First-principles data

When ordered In₀.₇₅Ga₀.₂₅Se₀.₇₅S₀.₂₅ [P3m1] ((0001)-plane biaxial strain: +0.5%) is calculated with PBE+D3(BJ), the out-of-plane strain ε_⊥ for the (0001) orientation is -0.315 %.
We ran PET-OMAD-S (machine-learned potential) on Sn₃SeTe₂ [P3̄m1] (external pressure of 2 GPa) and found that its softest optical mode frequency at q = 0 (negative if unstable) is 54.81 cm-1.
We ran GGA-PBEsol on MoAs [P6₃/mmc] and found that its density of states within about 0.2 eV of the Fermi energy is 0.510 states/eV per atom and its Fermi velocity averaged over the Fermi surface is 5.258 10⁵ m/s.
When CdHg4S5 [R3m] (-2.4% biaxial strain in the (0001) plane, other dimensions held) is calculated with r²SCAN (remark: doubtful: the gap is so narrow that the bands may be crossed or inverted), the calculated E_g (direct) is 0.125 eV.
When GeSi3O8 [P2/m] (+1% uniaxial strain along [100]) is calculated with GGA-PBEsol, the strain energy per atom is 0.628 meV/atom and the uniaxial tensile stress (negative in compression) is 2.743 GPa.
We ran DFT-LDA on ordered Hf₀.₅Ti₀.₅Si [Cmmm] (remark: doubtful) and found that its Fermi velocity averaged over the Fermi surface is 4.032 10⁵ m/s.
When a two-dimensional structure of ordered InTe₀.₅Se₀.₂₅S₀.₂₅ (uniaxial ε = +1.5% along the shortest lattice translation) is calculated with GGA-PBE (remark: doubtful), the ionization energy is 5.3 eV.
We ran GGA-PBE on Li₆Hf₂O₇ [C2/c] (uniaxial strain ∥ [100]: -2.4%) and found that its maximum first-shell Hf–neighbour separation r_max is 2.166 angstrom and its average strain perpendicular to the loading direction is 0.577 %.
We ran PET-OMat-S (machine-learned potential) on Co₆PdNi [Pm] ((001)-plane biaxial strain: -4.5%) and found that its volume per atom is 11 A^3/atom.
We ran HSE03 on Hf3VO8 [C2/m] and found that its net spin moment is 0.1 μ_B/atom.
We ran GGA-PBEsol on CsNa₂CuTe₂ [P4mm] and found that its formation enthalpy is -0.4 eV/atom.
We ran GGA-PBE on ordered GaP₀.₆As₀.₄ [R3m] (uniaxial strain ∥ [11̄00]: -1.5%) and found that its average strain perpendicular to the loading direction is 0.333 %.
We ran GGA-PBEsol on ordered Ge₀.₈₇₅Si₀.₁₂₅ [P3m1] (ε = -2.25% along [112̄0], all other strain components zero) and found that its strain energy per atom is 5.506 meV/atom and its uniaxial tensile stress (negative in compression) is -3.451 GPa.
When Ag₅CdAl₂ [Pmm2] is calculated with GGA-PBEsol, the calculated band gap is 0.0 eV.
We ran optB88-vdW on ordered MgS₀.₅Te₀.₅ [P4/mmm] and found that its calculated band gap is 0.9 eV.
We ran GGA-PBEsol on LaMnAsO [P4/nmm] (at 4 GPa) and found that its calculated band gap is 0.2 eV. In the lab, LaMnAsO (P4/nmm) at ambient pressure shows a band gap of 1.0 eV (approximate).
When Bi4Se3Te3 [P2/m] is calculated with HSEsol, the calculated band gap is 0.5 eV.
We ran AM05 on L12 Ni₃Ge (external pressure of 4 GPa) and found that its volume per atom is 11 A^3/atom.
When ordered SrZr₀.₅Ti₀.₅O₃ [I4/m] (external pressure of 4 GPa) is calculated with PW91, the calculated band gap is 2.7 eV.
We ran DFT-LDA on PbGeAs₂ [R3m] and found that its formation enthalpy is 0.2 eV/atom.
We ran rigid-ion Morse (force field) on Ruddlesden-Popper Sr2ZrO4 [I4/mmm] (-0.5% uniaxial strain along [110]) and found that its strain energy per atom is 0.188 meV/atom and its uniaxial tensile stress (negative in compression) is -0.755 GPa.
When Ba₂TaRuO₆ [P4/mmm] is calculated with rSCAN, the density of states within about 0.2 eV of the Fermi energy is 0.204 states/eV per atom, the spin polarization near the Fermi level is -74.60 % and the largest local spin magnetic moment μ_spin is 0.835 μB.
We ran r²SCAN on RuWO5 [Amm2] and found that its DOS at E_F is 0.227 states/eV per atom.
We ran HSE on La2ScAlO6 [C2/m] (+3% biaxial strain in the (100) plane, other dimensions held) and found that its calculated band gap is 5.2 eV.
When Sn4S2TeSe [Pm] is calculated with rVV10, the orientationally averaged effective hole mass (harmonic average) is 0.702 m₀.
When Ca₂GaTaN₄ [P4mm] is calculated with MACE-MPA-0+D3(BJ) (machine-learned potential), the formation enthalpy is -1.1 eV/atom.
We ran DFT-LDA on Mn₆SnBi [P6̄m2] ((112̄0)-plane biaxial strain: -1%) and found that its net spin moment is 1.4 μ_B/atom.
When cubic BaZrO3 [Pm-3m] is calculated with CHGNet 0.3.0 (machine-learned potential), the compression modulus is 149 GPa.
When CsTlF3 [Fm-3m] (-1.6% biaxial strain in the (110) plane) is calculated with PET-OMAD-S (machine-learned potential), the strain energy per atom is 1.716 meV/atom and the average in-plane stress (σ_xx + σ_yy)/2 (tensile > 0) is -0.833 GPa.
We ran GGA-PBE on KNaNiF₄ [Fmm2] ((110)-plane biaxial strain: -1%) and found that its net spin moment is 0.0 μ_B/atom.
When Mg₅ZnO₆ [P31m] ((101̄0)-plane biaxial strain: +1%) is calculated with rigid-ion Morse (force field), the strain energy per atom is 0.911 meV/atom and the average in-plane stress (σ_xx + σ_yy)/2 (tensile > 0) is 1.257 GPa.
We ran MACE-MPA-0+D3(BJ) (machine-learned potential) on Cu₂HgSiSe₄ [I4̄] and found that its formation enthalpy is -0.3 eV/atom.